Compound  Symmetry  System  Functional  Result
ZrVN2  P4/mmm  -  PBEsol  mass density 6.816 g/cm^3; average distance from each atom to its closest neighbor 2.180 angstrom; cell parameter a 3.083 angstrom; c-axis lattice parameter 4.363 angstrom; average distance from the V site to its 6 nearest neighbors 2.180 angstrom
ScAlN2  P3m1  -1.5% biaxial strain in the (0001) plane  r2SCAN  calculated band gap 3.39 eV